Calculated properties

| crystal | symmetry | case | method | remark | energy of substitution [eV] |
|---|---|---|---|---|---|
| PdTaF6 | - | substitutional O on the F site (site 1 of 2) in a sheet, 1 in 24 | DFT (r2SCAN) | - | 1.01 |
| orthorhombic Cu2ZnSiSe4 | Pmn21 | substitutional As on the Zn site, 1 in 4 | DFT (r2SCAN) | - | 2.98 |
| YSc4GaN6 | P2/m | O substituting for N (site 4 of 4), 1 in 12 | revTPSS | doubtful: it includes the strain energy of another functional's geometry | -2.81 |
| LiSc2RuO6 | P21/c | Zr substituting for Sc, 1 in 8 | DFT (r2SCAN) | not the ground state | -0.60 |
| tetragonal In4BiTe3 | I4/mmm | substitutional I on the Te site (site 1 of 2), 1 in 12 | MS-PBEl | doubtful: it includes the strain energy of another functional's geometry | 0.25 |
| rhombohedral Ti3Ag3S8 | R-3m | substitutional Nb on the Ti site, 1 in 6 | PET-MAD-S 1.6 (machine-learned potential) | - | 0.92 |
| rhombohedral Mg2Pd3Si | R-3m | substitutional Ge on the Si site, 1 in 4 | hybrid DFT (HSE06) | - | 0.30 |
| cubic Be3ZnTe4 | P-43m | substitutional Sb on the Te site, 1 in 32 | DFT (r2SCAN) | - | 1.89 |
| trigonal Ta2WN3 | P3 | substitutional Sb on the W site, 1 in 6 | r2SCAN+SOC | doubtful | 3.38 |
| monoclinic ordered Mg0.5Zn0.5S0.25Te0.75 | Pm | substitutional P on the S site, 1 in 4 | PBEsol+D3 | doubtful: it includes the strain energy of another functional's geometry | 2.40 |
| triclinic ordered Cd0.75Zn0.25S0.75Te0.25 | P1 | substitutional Ag on the Cd site (site 2 of 6), 1 in 12 | DFT-PBEsol | doubtful | 1.14 |
| monoclinic LaGaSbBi | P21 | substitutional Ge on the Bi site, 1 in 8 | PET-OMat-S (machine-learned potential) | - | 0.35 |
| hexagonal Ga2S3 | P61 | C substituting for S (site 3 of 3), 1 in 18 | hybrid DFT (HSE06) | doubtful: it includes the strain energy of another functional's geometry | 5.05 |
| orthorhombic FeAl3Si2 | Pbcn | substitutional Ni on the Fe site, 1 in 4 | hybrid DFT (HSE06) | doubtful | -0.80 |
| tetragonal IrAgCu6 | P4/mmm | substitutional Mg on the Ag site, 1 in 4 | DFT (LDA) | doubtful: it includes the strain energy of another functional's geometry | -0.57 |
| hexagonal Zr2PdAl3 | P63/mmc | substitutional Li on the Pd site, 1 in 6 | WC | doubtful: it includes the strain energy of another functional's geometry | 1.92 |